Computed values

Task: estimate the MACE-MPA-0 (machine-learned potential) result for hexagonal LiLa<sub>2</sub>ZnTl<sub>2</sub> (space group P-6m2).
Answer: bulk modulus 37 GPa

Q: What does PBEsol give for tetragonal MgLa<sub>6</sub>Al (space group P4/mmm)?
A: The bulk modulus is 38 GPa.